Computed values

B3LYP-D4/C-PCM gives the second transition state of water attack on the GaAs model cluster GaCl2(H2O)-AsH2 in aqueous solution (Ga–As cleavage pathway) (3 further explicit waters, in pure water, hydrolysis; at this point: Ga-As breaks) a Ga–As_LG distance (LG: leaving group) of 3.121 Å and a magnitude of the imaginary wavenumber of 52 cm⁻¹.
r2SCAN+rVV10 gives the reaction O-SiCl3* + H2O → O-SiCl2(OH)* + HCl (co-reactant's ligand exchange; following O-H* + SiCl4 → O-SiCl3* + HCl; the grafted Si is bonded to one O of the surface) on amorphous InGaZnO4 with 6.9 OH per nm² (1.16 nm² cell) (remark: one patch of a glass that a learned potential made) a ZPE correction to the activation barrier, relative to the adsorbed state of 0.00 eV, a zero-point vibrational contribution to the energy of the activated complex, relative to the separated reactants of 0.13 eV, a change in zero-point energy on adsorption, before reaction of 0.13 eV and a ZPE(separated products) − ZPE(separated reactants) of -0.03 eV.
RPBE//rev-vdW-DF2 predicts that the reaction Mo(C6H6)2* → Mo(C6H6)* + C6H6* on Mo(110) precovered with 11.4 O per nm² (1.75 nm² cell) (remark: the layer has a lower arrangement that the search missed; the path may rise further; only an estimate, as no saddle converged; the top lies below the separated reactants or products) has an ETS relative to the gas-phase reactant of -0.06 eV.
HSE06 hybrid DFT gives the (S_O + C_Si) complex in quartz (SiO2) (No. 154) (charge +1, spin 1/2, about C1 symmetry, nucleus: S with 1 Si at 2.09 Å, part of the defect and with the most spin) a ³³S nuclear quadrupole coupling constant of -43.5 MHz, a quadrupolar asymmetry parameter ηQ of 0.75, a Voronoi spin population of the atom of 0.880 electrons, a s-projected spin magnetization within the atom's PAW sphere of 0.014 electrons, an atomic p spin population ρp (PAW sphere) of 0.518 electrons and a d contribution to the site's PAW-sphere spin magnetisation of 0.002 electrons.
LAK with a full core hole on r2SCAN geometries gives an O atom (neighbours Ga at 1.92 Å (which has 5 O), In at 2.12 Å (6 O), In at 2.17 Å (5 O)) in amorphous In-Ga-O with In:Ga = 2:1 (defect-free, quenched sample 7, 1 eV broadening, energy scale calibrated to ZnO's measured peak) (remark: not checked against measurements; a learned potential made the glass) an O K-edge XAS peak cross-section (1st of 4 peaks) of 0.99 Mb, a cross section at the 2nd of 4 maxima in the O K-edge NEXAFS of 0.67 Mb, a σ_abs at the 3rd of 4 O K-edge peaks of 0.81 Mb and an O K-edge NEXAFS peak height (absolute cross section, 4th of 4 peaks) of 0.39 Mb.
r2SCAN meta-GGA predicts that the (O_i + C_i) complex in 4H-SiC (4H polytype, charge -1, Cs symmetry, atom: the defect's O, with 1 C and 3 Si as neighbours) has a largest principal self-force constant with all other atoms frozen of 34.0 eV/Å², a self-force constant along the middle principal axis with the rest of the lattice frozen of 19.8 eV/Å² and a lowest eigenvalue of the single-atom Hessian (all other atoms frozen) of 18.5 eV/Å².
PBEsol on HSE06 geometries gives the (Li_Al + Ga_Al) complex in 2H-AlN (charge -1, spin 1/2, about Cs symmetry, nucleus: Al with 4 N at 1.87 to 1.91 Å, 1.88 Å from the atom with the most spin, mean of 2 alike) a ²⁷Al quadrupolar coupling constant of 5.22 MHz and a Voronoi spin population of the atom of 0.000 electrons.
r2SCAN+rVV10 gives O-doped layered hexagonal AlN, held flat, with O on 6.25% of anion sites and 2.08% of cation sites vacant for compensation (clamped to the wurtzite phase's (0001) plane at -2% biaxial strain, Al47N45O3 cell) a mean Bader net atomic charge on aluminum of 2.53 e, a mean Bader net atomic charge on nitrogen of -2.53 e and a mean Bader net atomic charge on oxygen of -1.74 e.
HSE06 on r2SCAN+rVV10 geometries predicts that tetragonal (P42/nmc) ZrO2 with uncompensated O vacancies on 1.56% of the O sites (clamped to the polar phase's (001) plane at 0% biaxial strain, in its own lowest orientation, Zr32O63 cell) (remark: the same calculation in r2SCAN+rVV10 missed its lab check) has a relative energy with respect to the ferroelectric Pca2_1 film of 34.5 meV per formula unit.
r2SCAN-D4//ωB97X-D3(BJ) predicts that an intermediate of the gas-phase ligand exchange Ir(Me-amd)(CO)2 + AlCl3 → IrCl(CO)2 + Al(Me-amd)Cl2 (singlet, with both the old and the new bonds; Me-amd: N,N'-dimethylacetamidinate) (remark: not checked against measurements) has an enthalpy at 298 K with respect to the infinitely separated reactants of -157.4 kJ mol⁻¹.
LAK ΔSCF on r2SCAN geometries gives an O atom (neighbours Zn at 1.90 Å (which has 4 O), Zn at 1.93 Å (4 O), Zn at 2.06 Å (4 O), Ga at 2.06 Å (5 O); 3.17 Å from the defect) at interstitial H (charge -1; as H on metal; nearest metals Zn at 1.7 Å, Zn at 1.9 Å, Zn at 2.0 Å, Zn at 3.1 Å and Zn at 3.4 Å) in amorphous In-Ga-Zn oxide (In:Ga:Zn = 1:3:6) (remark: not checked against measurements; a learned potential made the glass; usually not the lowest form at this charge; includes a lasting rearrangement of the glass; without the cell's charged background, about 0.2 eV higher per unit of positive charge) a XPS chemical shift ΔEb of the O 1s level relative to its mean in the defect-free film of -0.26 eV.
HSE06 + one-dimensional multiphonon theory gives O on Si's site in diamond cubic Si (Fd-3m) (net spin 1 μB at charge +1 and 0 μB at charge 0) (remark: it has rearranged away from the named sites; a lower electronic state was found; one vibration describes it poorly; such values missed their lab check badly, and real capture can be far faster) a direct non-radiative multiphonon capture cross-section for holes at 300 K, defect initially in charge state 0 of 8.5e-17 cm², a direct non-radiative multiphonon capture cross-section for holes at 150 K, defect initially in charge state 0 of 2.6e-18 cm², a direct non-radiative multiphonon capture cross-section for holes at 450 K, defect initially in charge state 0 of 2.3e-16 cm², a hole capture coefficient Cp at 300 K by direct multiphonon capture, initial charge state 0 of 1.3e-09 cm³/s and an apparent activation energy Eσ for hole capture at charge 0, from the cross-section near 300 K of 0.08 eV.